Calculated properties

With r²SCAN, we obtain for ordered YSc0.5In0.5N2 [P4/mmm, No. 123] (remark: doubtful) a lowest zone-center optical phonon frequency (negative if imaginary) of -154.0 cm^-1.